Simulation summary

Formula & Method & Remark & Electronic reaction energy ΔE_r [eV] & Reaction free energy ΔG(T = 200 °C, p_i = 1 bar for each gas) [eV] & Reaction free energy ΔG(T = 300 °C, p_i = 1 bar for each gas) [eV] & Reaction free energy ΔG(T = 400 °C, p_i = 1 bar for each gas) [eV] \\
\hline
reaction 3 AlH3(N(CH3)3)(g) + MoF6(g) → Mo(s) + 3 AlHF2(g) + 3 N(CH3)3(g) + 3 H2(g) & optB88-vdW//rev-vdW-DF2 & this method missed its lab check, putting depositions too far uphill & -4.93 & -8.59 & -9.30 & -10.00 \\